Computed values

We ran r2SCAN meta-GGA on the tetragonal PtAg8 (411) surface (I4/mmm) and found that its work function Φ is 4.34 eV.
We ran r2SCAN meta-GGA on orthorhombic MnFeP (Pnma) and found that its ΔE_f is -0.50 eV atom⁻¹.